Calculated properties

Al₂O₃/Si(001) stack, O atom (bonded to 2 Si at 1.65 Å with an angle of 149°; 3.5 Å from the defect's centre; 0.2 Å into the Si from the interface) at an O vacancy (charge 0; 2.8 Å into the amorphous Al2O3 from the interface) in a stack by r2SCAN ΔSCF on HSE06 geometries (remark: atoms' shifts narrowly missed their lab check; one small model of the interface) → ΔBE (O 1s, same atom, with defect minus without) -0.09 eV
α-quartz SiO₂, Cu–Zr complex (Cuᵢ–Zr_Si), charge +2, spin 1/2, about C1 symmetry, nucleus: O with 2 Si at 1.68 Å and 1 Cu at 1.92 Å, 1.92 Å from the atom with the most spin by r2SCAN on HSE06 geometries → ¹⁷O quadrupole coupling constant 5.24 MHz, integrated spin magnetization in the atom's Voronoi volume 0.055 electrons
[Hf(C₂H₄NO₂)₂(OH)₄]²⁻ in aqueous solution, pentagonal bipyramidal, singlet, ligand bound by 2 amine N and 1 carboxyl O; ligand, in any protonation state: glycinate by ωB97M-V/SMD//B3LYP-D4 with no outer waters → energy of the highest occupied molecular orbital -9.588 eV, lowest unoccupied MO energy (orbital may be spatially diffuse) 0.890 eV, solvation energy from a continuum solvent model -842.7 kJ/mol, μ (center-of-mass origin) 15.62 D
MgO, Na–Na complex (NaMg–NaMg), charge 0, spin 1, about D2h symmetry, nucleus: Na with 6 O at 2.20 to 2.30 Å, part of the defect, 2.3 Å from the atom with the most spin, mean of 2 alike by PBEsol on HSE06 geometries (remark: HSE06, which gave the structure, may spread the hole too far; not a gapped ground state in this method) → e²qQ/h for ²³Na -1.65 MHz, integrated spin magnetization in the atom's Voronoi volume 0.003 electrons
amorphous Al3O3N, reaction Al-O + HBr → Al-Br + H-O of one molecule with one Al-O bond, at one 1.95 Å bond picked for a low transition state, with the attacked Al bonded to 4 O and 1 N, and the leaving O to 3 Al at angles of 109° and 138° to the bond by rev-vdW-DF2 on r2SCAN+rVV10 geometries (remark: the same calculation in r2SCAN+rVV10 missed its lab check on reaction energies; a learned potential made the glass; other bonds change too; the search is unsure in glasses with a metal; the molecule falls apart with no barrier) → net reaction energy E_rxn (reference: molecule in vacuum and empty glass matrix, negative values favorable) 1.52 eV
the reaction CCHCHCO* → CCHCHC* + O* on Pt(111) by rev-vdW-DF2 → length of the breaking C-O bond in the transition state 1.97 Å, magnitude of the imaginary vibrational wavenumber at the saddle point, slab kept rigid 442 cm^-1, net charge on the adsorbate at the saddle point (Bader partitioning) -0.76 e, zero-point energy contribution to the forward activation barrier -0.09 eV
Mn substituting for Cu at the Σ5 (310)[001] symmetric tilt grain boundary in θ-CuAl2, 2.2 solute atoms per nm² by r2SCAN + Landauer transport (remark: this method missed its lab check on pure metals' clean boundaries; may include another fault beside the boundary; the solute hardly binds there; the solute's site lies off the boundary plane; the functionals differ widely on the added resistance; what a magnetic solute adds depends strongly on the functional; the functionals differ on the solute's moment; may not be converged) → change in specific resistance relative to the clean grain boundary 0.194 fΩ m², AR 0.697 fΩ m², mean electron reflectance 39.2 %, Landauer G/A 0.5621 ×10¹⁵ S/m²
commensurately grown Si₀.₅Ge₀.₅ on the (001) surface of silicon, Ge atom (bonded to 2 Si at 2.41 to 2.53 Å and 1 Ge at 2.45 Å; 2.1 Å from the defect's centre; 6.3 Å into the Si0.5Ge0.5 from the interface) at a Ge vacancy (charge 0; 7.8 Å into the Si0.5Ge0.5 from the interface) in a stack by PBEsol ΔSCF on HSE06 geometries (remark: atoms' shifts narrowly missed their lab check; one small model of the interface) → ΔBE (Ge 2p, same atom, with defect minus without) -0.25 eV, contribution of initial-state effects to the germanium 2p XPS shift compared with the same atom without the defect 0.03 eV, final-state relaxation contribution to the Ge 2p BE shift vs. the same atom with no defect -0.28 eV
chlorine interstitial defect in a-In-Zn-O, In/Zn = 1/1, mean over sites by HISS (remark: a learned potential made the glass; not checked against measurements; a lower hop is often missed; one hop doesn't show how mobile it is) → lowest single-jump migration energy of Cl (charge -1) 1.50 eV
the reaction Al(CH3)2Cl* → Al(CH3)2* + Cl* on Al-terminated Al3Ti(110) precovered with 8.6 Br per nm², 1.4 nm² cell by harmonic transition-state theory on rev-vdW-DF2 (remark: this method missed its lab check on clean surfaces' barriers; the surface itself rearranges; the layer rearranges into a lower form than its reference; the layer has a lower arrangement that the search missed; counts from the reactant's rearranged layer; the top may be too high, as its layer is in a higher form than the reactant's; may include a further rebuilding of the surface; may be too fast, as any rise to the separated fragments isn't counted) → log10 of the forward rate constant in s⁻¹ at 200 °C -3.5, log10 of the forward rate constant in s⁻¹ at 300 °C -0.9, log10 of the forward rate constant in s⁻¹ at 400 °C 0.9
O vacancy with added NH near the interface of Al2O3 on Al0.25Ga0.75N(0001), 0.8 Å into the amorphous Al2O3 from interface 1, the Ga face, (0001), of Al0.25Ga0.75N against Al2O3 by TASK (remark: one site in one model; one charge is only metastable; the glass itself may hold the carrier; the same calculation in HSE06 missed its lab check) → +2/+1 trap level above the Al₀.₂₅Ga₀.₇₅N valence band edge -0.08 eV, +2/0 trap level above the Al₀.₂₅Ga₀.₇₅N valence band edge -0.20 eV, +1/0 trap level above the Al₀.₂₅Ga₀.₇₅N valence band edge -0.32 eV
ZnO:V (P63mc, [V] = 2.6×10²¹ cm⁻³, 6.25% of Zn sites), periodic array of neutral dopants, at the undoped r2SCAN lattice, no spin-orbit coupling by LAK on r2SCAN geometries (remark: not checked against measurements) → ΔE on doping, lowest split VBM level (majority spin) -0.619 eV, spectral weight, lowest split VBM level (majority spin) 8 %, doping-induced valence-band-edge shift ΔEv for the second-lowest split component (majority spin) -0.032 eV, VBM spectral weight in the second lowest of its split levels (majority spin) 72 %, doping-induced shift of the third-lowest level of the split top of the valence band, majority-spin 3.812 eV, spectral weight of the third-lowest VBM-derived level (majority spin) 9 %